{"compound": "Na2TeF6", "space_group": "P-31m, #162", "system": "P-31m-type order, 67% pairs of dissimilar atoms", "method": "HSE06", "median optical transition energy [eV]": 9.910}
{"compound": "LuSeO3F", "space_group": "P-1, #2", "method": "PBEsol", "median optical transition energy [eV]": 9.179}
{"compound": "SrCuSeF", "space_group": "P4/nmm, #129", "method": "r2SCAN", "median optical transition energy [eV]": 6.097}
{"compound": "In2Si2O7", "space_group": "C2/m", "system": "at 10 GPa", "method": "G0W0+BSE", "median optical transition energy [eV]": 11.21}
{"compound": "Li2CdSiS2Se2", "space_group": "Pc, #7", "method": "HSE06", "median optical transition energy [eV]": 7.396}
{"compound": "Rb3ReO4", "space_group": "Imm2", "system": "+2.4% uniaxial strain along [001]", "method": "r2SCAN", "median optical transition energy [eV]": 7.189, "energy relative to the unstrained structure [meV per atom]": 0.898, "uniaxial stress σ (positive in tension) [GPa]": 0.666}
{"compound": "sillimanite (Al2SiO5)", "space_group": "Pnma", "method": "r2SCAN", "median optical transition energy [eV]": 13.96}
{"compound": "Pb2HgO2Cl2", "space_group": "C2/m, #12", "system": "(010) biaxial strain, ε = +1.2%", "method": "rev-vdW-DF2", "median optical transition energy [eV]": 5.852, "energy relative to the unstrained structure [meV per atom]": 0.679, "mean in-plane stress (negative in compression) [GPa]": 0.552}